According to DFT-r2SCAN, the tetragonal polymorph of HfO2 (P42/nmc) (on a (111) polar-phase template at -3% epitaxial strain, each phase in its own minimum-energy orientation) (remark: the same calculation in r2SCAN+rVV10 missed its lab check; the tetragonal cell is distorted, and is tetragonal only on average) has an energy relative to the polar orthorhombic Pca2_1 film of -24.0 meV per formula unit.
At the ωB97M-V/SMD//B3LYP-D4 level, the scission by HF(aq) with HCl(aq) of the Si–N bond in the Si(NH2)2(OH)-NHSiH3 cluster model of SiN_x (3 extra explicit H2O, [preassociated etchant] = 1 M, associative mechanism) (remark: this method missed its lab check; probably overstates the barrier, as another protonated group would leave first; ωB97M-V's Si-N barriers are far below those from measured etch rates) shows a Gibbs free energy of activation ΔG‡ at 25 °C for the greatest climb from the reactants or any previously reached minimum of 45.2 kJ mol⁻¹ and a log10 of the Eyring rate constant per bond (s⁻¹) at 25 °C and 1 M preassociated etchant of 4.9.
At the DD-PBE0 level, oxygen vacancy in amorphous In–Ga–Zn–O (In:Ga:Zn = 2:1:2) (sample #2, 161 atoms) (remark: a learned potential made the glass; not checked against measurements) shows an EC − ε(+2/0) with each charge state at its lowest-energy site of 0.20 eV.
According to DFT-r2SCAN, an O atom (bonded to 2 In and 1 Ga; 3.91 Å from the defect) at an O vacancy holding one H (charge -1; as H on metal; the missing O was bonded to 2 In and 1 Zn; nearest metals Ga at 1.1 Å, Zn at 1.8 Å, Zn at 2.0 Å, In at 3.3 Å and Zn at 3.4 Å) in amorphous indium gallium zinc oxide with an atomic ratio of In:Ga:Zn = 3:1:1 (remark: not checked against measurements; a learned potential made the glass; it may ionize in a larger cell; metals trap two of the electrons, and in HSE06 such forms are almost never as stable as charge +1; without the cell's charged background, about 0.2 eV higher per unit of positive charge; with the core hole its sign may differ) has an initial-state oxygen 1s core-electron binding energy minus its mean value in the film without defects of -0.44 eV and an initial-state ΔBE(O 1s) vs. the same atom without the defect of -0.08 eV.
At the DFT-r2SCAN level, orthorhombic NiAs2 [Pbca] (r2SCAN-relaxed structure, a < b < c) shows a Sharvin conductance per unit area through the (001) plane of 0.148 ×10¹⁵ S/m², a Sharvin conductance per unit area through the (100) plane of 0.121 ×10¹⁵ S/m², a Sharvin conductance per unit area through the (010) plane of 0.124 ×10¹⁵ S/m², a Sharvin conductance per unit area through the (110) plane of 0.124 ×10¹⁵ S/m², a Sharvin conductance per unit area through the (101) plane of 0.130 ×10¹⁵ S/m² and a Sharvin conductance per unit area through the (011) plane of 0.138 ×10¹⁵ S/m².
According to optB88-vdW//r2SCAN+rVV10, the reaction Ru(tmm)(CO)3 → Ru(CO)3* + tmm* (Ru(tmm)(CO)3 = tricarbonyl(trimethylenemethane)ruthenium) at a full inhibitor layer of 1-octanethiol (bound by OctSH → C8H17S* + ½ H2; 6.1 per nm²) on clean Cu(111) (1.48 nm² periodic slab model) (remark: not checked against measurements; from a constrained structure, not a true saddle; the inhibitors move aside, over an unknown barrier) has an ETS relative to the separated reactants of 8.65 eV, an activation barrier relative to the adsorbed state of 9.11 eV and an inhibitor-induced shift in transition-state energy (inhibited minus uninhibited surface, each at its best site) of 8.75 eV.
At the r2SCAN+rVV10 level, the reaction Ta-N + H2O → Ta-OH + H-N of one molecule with one Ta-N bond in Ta3N5 in non-crystalline form (at one 2.06 Å bond picked for a low transition state, with the attacked Ta bonded to 6 N, and the leaving N to 3 Ta at angles of 103° and 119° to the bond, before the molecule comes) (remark: a learned potential made the glass) shows a Bader charge on the attacked Ta atom of 2.61 e and an AIM charge on the departing nitrogen atom of -1.53 e.
According to HSE06 ΔSCF on r2SCAN geometries, an In atom (with a share of the trapped electrons; neighbours O at 2.32, 2.38 and 2.38 Å; nearest metal In at 3.21 Å; 2.25 Å from the defect) at an O vacancy holding one H (charge -1; as H on metal; the missing O was bonded to 2 In and 1 Ga; nearest metals Ga at 1.8 Å, In at 2.2 Å, In at 2.2 Å, Ga at 3.4 Å and In at 3.5 Å) in amorphous indium gallium zinc oxide with an atomic ratio of In:Ga:Zn = 2:3:1 (remark: not checked against measurements; a learned potential made the glass; it may ionize in a larger cell; metals trap two of the electrons, and in HSE06 such forms are almost never as stable as charge +1; includes a lasting rearrangement of the glass; without the cell's charged background, about 0.2 eV higher per unit of positive charge) has a XPS chemical shift ΔEb of the In 3d level relative to its mean in the defect-free film of -0.77 eV.
At the DFT-r2SCAN level, ferroelectric Pca21-phase HfO2 with uncompensated V_O (1.56% of O sites) ((001) film at +2% biaxial strain, Hf32O63 cell, uniform polarization reversal with oxygen crossing the cation planes, through Pbcm) (remark: the same calculation in r2SCAN+rVV10 missed its lab check; real films switch at far lower fields) shows an intrinsic switching field from the maximum slope of the energy path, forward of 17.2 MV/cm and an intrinsic coercive field from max. dE/dP along the path, backward switching of 17.3 MV/cm.
According to r2SCAN ΔSCF on r2SCAN+rVV10 geometries, a surface Al atom (bonded to 6 Ru and 4 Al, and to W of the adsorbate; 0.1 Å below the adsorbate-free surface's top heavy atom) beside reacted W(CO)6 (split into C4O4W (on Al and Ru) and 2 × CO (on Ru)) on bare (110) face of RuAl (1.00 nm⁻² coverage) (remark: its lab check passed, but had no case like this; other products may be lower) has an aluminum 2p3/2 core-electron binding energy shift (ΔCEBE) from the same level in the substrate of 0.18 eV, an initial-state contribution to the Al 2p3/2 core-level shift relative to the substrate peak of 0.32 eV and a final-state contribution to the Al 2p3/2 core-level shift relative to the substrate peak of -0.14 eV.
At the PBEsol on HSE06 geometries level, the mean line of the regular O atoms inside the amorphous GeO2 in a stack of GeO2 on Ge(001) (remark: one small model of the interface) shows a standard deviation of the initial-state O 1s core-level shift across atoms of 0.15 eV.
At the DD-r2SCAN level, Pd on the Si site (Pd_{Si}) in β-Si3N4 (minimum-energy configuration at every charge state) (remark: the spin is unsure; not checked against measurements) shows a double acceptor level (1−/2−) above Ev of 3.21 eV, a ∂(ε(-1/-2) − E_VBM)/∂P of 12 meV/GPa and a pressure dependence of the (-1/-2) level depth below EC, d(EC − ET)/dP of 2 meV/GPa.